First-principles data

| Crystal | Symmetry | Case | Functional | Calculated bandgap [eV] |
|---|---|---|---|---|
| CaMg₂Bi₂ | P3̄m1 | -1.5% strain applied along the [0001] axis | GW (G₀W₀@PBE) | 0.98 |